IrHfGe (space group Pnma, orthorhombic), (100) face, 6.5 Å thick film
functional: BEEF-vdW
remark: doubtful: it includes the strain energy of another functional's geometry
surface formation energy: 1.98 J/m²